First-principles data

According to r2SCAN, Sb in place of Ge or Si at the interface of SiO2 on Si0.75Ge0.25(001) (0.83×10¹⁴ per cm²) (remark: the reference site may not be converged; an idealized interface; this method failed its lab check) has a segregation energy E_seg from the Si0.75Ge0.25 interior of 0.08 eV.
According to r²SCAN+rVV10, a Pt3Te4 (0001)/WN (10-10) stack has a W_sep of 0.48 J/m^2, a smallest cross-interface atomic separation of 3.05 Å and a contact potential difference V_CPD of -0.30 eV.
According to r²SCAN+rVV10, Sc (0001) on YF3 (010) (β-YF3 structure) has an interfacial spacing d of 1.14 Å.
At the r²SCAN+rVV10 level, Ir (111) on Al2O3 (01−12) (corundum structure) shows an interfacial spacing d of 2.13 Å.
At the r²SCAN+rVV10 with HSE06 band edges level, MoxW1−xS2 (x = 0.25)/WTeS bilayer shows a conduction-band offset (Mo0.25W0.75S2 minus WTeS) of 0.447 eV.
At the r²SCAN+rVV10 with HSE06 band edges level, Na (110) on LiF (001) (rock salt structure) shows a barrier height ΦBn of 4.55 eV.
According to r²SCAN+rVV10, a hexagonal BN (0001)/Fe (110) stack (remark: this method missed its lab check) has a film material's bulk k-value (static, out-of-plane) of 3.34 and a high-frequency relative permittivity ε∞ of the film's bulk crystal along the interface normal of 2.77.
According to dielectric-dependent PBE0, the a-Zr0.8Sn0.2O2/4H-SiC heterojunction (remark: a learned potential made the glass) has a calculated band gap of the dielectric of 4.882 eV.
According to r2SCAN, a film of NbH2 on Si (111) has a specific interfacial energy of 0.87 J/m^2.
At the r²SCAN with hybrid band edges level, amorphous Al0.7Ba0.3O1.35 on 4H-SiC (remark: a learned potential made the glass; this method failed a lab check: barrier for electrons) shows a conduction-band offset (Al0.7Ba0.3O1.35 minus 4H-SiC) of 1.211 eV.
According to r²SCAN+rVV10 with HSE06 band edges, CuZn (110) on Ga2O3 (01−12) (corundum structure) has a barrier height ΦBn of 1.21 eV.
At the r²SCAN+rVV10 level, Pbcm PbO(100) on P4/ncc Sr3SiO5(110) shows a W_sep of 0.52 J/m^2, a smallest cross-interface atomic separation of 2.30 Å and a potential step due to the interface dipole of 0.58 eV.
According to r²SCAN+rVV10, P63/mmc Mg(0001) on R-3m B6O(0001) has a smallest cross-interface atomic separation of 2.30 Å and a potential step due to the interface dipole of -0.83 eV.
According to r²SCAN+rVV10, a Li2Te (110)/CuInTe2 (110) stack has a W_sep of 0.80 J/m^2, a smallest cross-interface atomic separation of 2.62 Å and a potential step due to the interface dipole of -0.63 eV.
At the r²SCAN+rVV10 level, a LaS (100)/SrN6 (011) stack (remark: this method failed a lab check: work of separation) shows a W_sep of 0.44 J/m^2.
At the r²SCAN+rVV10 with HSE06 band edges level, P63/mmc AgAlO2(10-10) on P-4m2 Ga2AsP(100) [zincblende (110)] shows a valence-band offset (AgAlO2 minus Ga2AsP) of -2.13 eV and a conduction-band offset (AgAlO2 minus Ga2AsP) of -1.01 eV.